Simulation summary

Task: estimate the PBEsol ΔSCF on r2SCAN+rVV10 geometries result for a surface O atom (bonded to 3 Hf; 3.2 Å below the adsorbate-free surface's top heavy atom) beside reacted InMe3 (split into C2H6In (on F) and CH3 (on Hf)) on HfO₂(1̄11) (monoclinic, fluorinated, F coverage 18.3 nm⁻²) (adsorbate coverage of 0.76 per nm²) (remark: its lab check passed, but had no case like this; the surface is metastable, as it has a lower form; other products may be lower).
Answer: oxygen 1s ionisation energy referred to the adsorbate-free surface's vacuum level after calibration against a single measured line 537.52 eV and EB(O 1s) − EB(substrate O 1s) -0.31 eV

Task: estimate the ωB97M-V//ωB97X-D3(BJ) result for the gas-phase dissociative ionization e⁻ + SiF4(NHMe2) → SiF3(NHMe2) + F⁺ + 2 e⁻ (remark: not checked against measurements).
Answer: thermochemical threshold at 0 K 24.28 eV

Q: What does RPBE//rev-vdW-DF2 give for adsorbed SiH₂Cl on the Si-terminated (111) surface of C54-phase TiSi₂ at a CH₃CH(CH₃)O precoverage of 4.4 nm⁻² (1.36 nm² surface supercell) (remark: the same calculation in rev-vdW-DF2 missed its lab check on clean surfaces; the surface itself rearranges; the layer has a lower arrangement that the search missed; the search may have missed a lower arrangement of the layer)?
A: The energy of formation from SiH₄(g), HCl(g) and H₂(g) is 1.16 eV and the change in adsorbate binding energy from the clean surface (positive = weakened, negative = strengthened) is 1.84 eV.

Task: estimate the r2SCAN+rVV10 result for the reaction Si-O + HF → Si-F + H-O of one molecule with one Si-O bond in amorphous SiO₂ network (one bond chosen as representative, 1.63 Å long, coordination 4 O at the attacked Si and 2 Si at the leaving O, angle at that O 126°) (remark: this method missed its lab check on reaction energies; a learned potential made the glass).
Answer: ΔGr (T = 25 °C, pi = 1 bar for every gas) 0.72 eV, ΔGr (T = 400 °C, pi = 1 bar for every gas) 1.29 eV and ΔGr (T = 900 °C, pi = 1 bar for every gas) 2.01 eV

Task: estimate the PBE0-D3(BJ)//ωB97X-D3(BJ) result for the gas-phase DEA reaction PCl₂(SH) + e⁻ → PCl(SH)⁻ + Cl (remark: not checked against measurements).
Answer: thermochemical threshold at 0 K 1.56 eV

Q: What does r2SCAN meta-GGA give for an O atom (bonded to 4 In at 2.20 to 2.36 Å) in non-crystalline In–Ga–Zn oxide with [In]:[Ga]:[Zn] = 2:1:2 (defect-free quenched configuration #3) (remark: such values missed their lab check; a learned potential made the glass)?
A: The ¹⁷O quadrupole coupling C_Q (eQV_zz/h) is -2.45 MHz and the asymmetry parameter η of the electric field gradient tensor is 0.45.

Task: estimate the r2SCAN on HSE06 geometries result for interstitial nitrogen in aluminium nitride (AlN) (charge +2, spin 1/2, about C1 symmetry, nucleus: Al with 4 N at 1.83 to 1.95 Å, 2.75 Å from the atom with the most spin) (remark: the isotropic part lacks core polarization).
Answer: isotropic hyperfine parameter a for ²⁷Al 55.5 MHz and ²⁷Al anisotropic hyperfine constant b (A∥ = a + 2b) 8.44 MHz

Q: What does rev-vdW-DF2 give for CH₂CHC(O)CHCHCHC on the (111) surface of nickel (remark: this method missed its lab check; close to its periodic image, so may depend on the cell's size)?
A: The energy of formation from CH₄(g), H₂O(g) and H₂(g) is 7.04 eV.